Computed values

Task: estimate the r2SCAN ΔSCF result for a nearest-neighbor Y_Hf–Sc_Hf pair in monoclinic hafnium dioxide (space group P2_1/c, monoclinic) (charge 0, atom: O with 1 O at 1.49 Å, 1 Sc at 2.11 Å and 1 Hf at 2.21 Å, 2.1 Å from the defect) (remark: such values missed their lab check).
Answer: ΔE_B(O 1s) relative to the same site in the perfect lattice 2.45 eV, O 1s XPS chemical shift vs. the mean of all oxygen sites in the defect-free crystal 2.21 eV, O 1s initial-state CLS vs. the equivalent site in defect-free bulk 2.42 eV and final-state contribution to the O 1s core-level shift relative to the same site in the perfect crystal 0.03 eV

Task: estimate the HSE06 ΔSCF on r2SCAN geometries result for an O atom (of a hydroxyl; neighbours In at 2.24 Å (which has 6 O), In at 2.37 Å (6 O), In at 2.46 Å (6 O); H at 0.971 Å; 0.97 Å from the defect) at interstitial H (charge +1; as a hydroxyl; nearest metals In at 2.7 Å, Zn at 2.7 Å, In at 2.8 Å, In at 2.9 Å and In at 3.2 Å) in In-Zn-O in the amorphous phase (In:Zn at. ratio 5:1) (remark: a learned potential made the glass; includes a lasting rearrangement of the glass; without the cell's charged background, about 0.2 eV higher per unit of positive charge).
Answer: ΔBE(O 1s) relative to the O mean in the defect-free film 1.62 eV

Q: What does HSE06 ΔSCF give for an O atom (bonded to 1 H at 0.97 Å, 2 Al at 1.90 to 1.92 Å and 1 Zn at 2.22 Å; bonded to the added H; 0.4 Å into the amorphous Al2O3 from the interface) at N on O's site with added H (charge +5; spin moment 1 μB; 1.1 Å into the amorphous InGaZn4O7 from the interface) in a stack of a-Al2O3 on a-InGaZn4O7 (remark: atoms' shifts narrowly missed their lab check; one small model of the interface; the mean of any spin-split line; includes a wider rearrangement of the stack; atoms move off their sites)?
A: The O 1s chemical shift relative to the same atom in the absence of the defect is 2.79 eV.

Task: estimate the r2SCAN ΔSCF result for the O atom (of those within 4 Å) whose 1s level changes most at interstitial H (charge -1) in amorphous mixed oxide of indium, gallium and zinc in the atomic proportions 1:3:6 (remark: not checked against measurements; a learned potential made the glass; without the cell's charged background, about 0.2 eV higher per unit of positive charge; some sites include a lasting rearrangement of the glass; most sites probably have a lower form).
Answer: avg. ΔBE(O 1s) (3 sites bonded to 1 In + 1 Ga + 1 Zn, vs. mean O BE of the defect-free film) -0.46 eV and mean O 1s binding energy of the 3 sites bound to 4 Zn minus that of all O atoms in the defect-free film -0.65 eV

Task: estimate the r2SCAN ΔSCF on r2SCAN+rVV10 geometries result for an O atom (bonded to 2 Si of the surface; O-surface Si 1.62 to 1.64 Å) of reacted O3 (split into 2 × O (on Si) and O (on Ge and Si)) on (2×1)-reconstructed Si0.5Ge0.5(100) with each dimer atom capped by a single Cl (coverage = 0.82/nm2) (remark: not checked against measurements; one random arrangement of the alloy; other products may be lower).
Answer: ΔBE(O 1s) vs. O bonded to O in O3(g) -4.51 eV, O 1s core-level shift in the initial-state approximation (referenced to O bonded to O in gas-phase O3) -1.53 eV and final-state term of the O 1s CLS (ref. O bound to O in gas-phase O3) -2.98 eV

Task: estimate the r2SCAN ΔSCF result for an O atom (of a hydroxyl; neighbours In at 2.16 Å (which has 6 O), In at 2.17 Å (5 O), In at 2.33 Å (5 O); H at 0.990 Å; 0.99 Å from the defect) at interstitial H (charge +1; as a hydroxyl; nearest metals In at 2.6 Å, In at 2.6 Å, In at 2.7 Å, Zn at 2.8 Å and Zn at 2.9 Å) in In-Zn-O in the amorphous phase (In:Zn at. ratio 2:1) (remark: a learned potential made the glass; without the cell's charged background, about 0.2 eV higher per unit of positive charge).
Answer: ΔBE(O 1s) relative to the O mean in the defect-free film 1.97 eV

Task: estimate the PBEsol ΔSCF on r2SCAN+rVV10 geometries result for an O atom (in C4H10AlO4; bonded to C and O; accepting an H bond from O) of the adsorbed product of the step O-AlMe(OiPr)* + O3 → O-Al(OiPr)(OOOMe)* (earlier: AlMe2(OiPr) monomer binds at O-H and loses Me as CH4) on hydroxylated α-Al2O3(0001) surface with 15.3 bridging OH groups per nm² (coverage = 0.73/nm2) (remark: not checked against measurements; the product may have lower forms; less sure, as electrons probably drifted into a level that the hole pulls down).
Answer: ΔBE(O 1s) vs. O bonded to O in O3(g) -4.09 eV

Task: estimate the HSE06 ΔSCF result for an O atom (bonded to 3 Zr at 2.03 to 2.22 Å; 1.6 Å from the defect's centre; 1.9 Å into the amorphous ZrO2 from the interface) at an O vacancy (charge +2; 2.8 Å into the amorphous ZrO2 from the interface) in a stack of a-ZrO2 on a-SiO2 (remark: atoms' shifts narrowly missed their lab check; one small model of the interface; includes a wider rearrangement of the stack; atoms move off their sites).
Answer: O 1s chemical shift relative to the same atom in the absence of the defect 0.40 eV

Q: What does r2SCAN ΔSCF give for a nearest-neighbor H_i–Al_Ti pair in rutile titania (space group P4_2/mnm, tetragonal) (charge 0, atom: O with 1 H at 0.98 Å, 1 Al at 1.95 Å and 2 Ti at 2.15 to 2.16 Å, 1.0 Å from the defect) (remark: such values missed their lab check)?
A: The O 1s core-level binding energy shift from the defect-free crystal is 1.84 eV, the O 1s initial-state CLS vs. defect-free bulk is 0.67 eV and the final-state contribution to the O 1s core-level shift relative to the perfect crystal is 1.17 eV.

Task: estimate the r2SCAN ΔSCF on r2SCAN+rVV10 geometries result for an O atom (bonded to C and Si, and to Ta of the surface) of intact adsorbed SiMe3(OMe) on clean c-TaN(100) with a distorted structure (coverage = 0.65/nm2) (remark: not checked against measurements; the thin slab distorts; the surface is metastable, as it has a lower form; the slab is probably too thin, so it may be 0.4 eV off; at best metastable, as a reacted form is lower; the hole is probably overscreened in this small cell).
Answer: core-level O 1s binding-energy shift (relative to O bonded to C and Si in gaseous SiMe3(OMe), after adding the adsorbate-free surface's work function) -0.10 eV and final-state (screening) part of the O 1s shift (relative to O bonded to C and Si in gaseous SiMe3(OMe), after adding the adsorbate-free surface's work function) -2.34 eV

Q: What does LAK ΔSCF on r2SCAN geometries give for an O atom (neighbours In at 2.07 Å (which has 4 O), In at 2.11 Å (5 O), In at 2.14 Å (5 O); 2.1 Å from the defect) at an O vacancy (charge +2; the missing O was bonded to 4 In; nearest metals In at 2.2 Å, In at 2.6 Å, In at 2.7 Å, In at 2.8 Å and In at 3.6 Å) in non-crystalline In2O3 (remark: not checked against measurements; a learned potential made the glass; includes a lasting rearrangement of the glass; without the cell's charged background, about 0.2 eV higher per unit of positive charge)?
A: The ΔBE(O 1s) relative to the O mean in the defect-free film is 0.60 eV.

Task: estimate the HSE06 ΔSCF on r2SCAN geometries result for an O atom (of a hydroxyl; neighbours Zn at 2.01 Å (which has 4 O), In at 2.21 Å (5 O), Zn at 2.23 Å (4 O); H at 0.971 Å; 0.97 Å from the defect) at interstitial H (charge +1; as a hydroxyl; nearest metals Zn at 2.4 Å, In at 2.5 Å, Zn at 2.6 Å, Ga at 2.8 Å and Zn at 3.5 Å) in amorphous mixed oxide of indium, gallium and zinc in the atomic proportions 1:3:2 (remark: a learned potential made the glass; without the cell's charged background, about 0.2 eV higher per unit of positive charge).
Answer: ΔBE(O 1s) relative to the O mean in the defect-free film 1.49 eV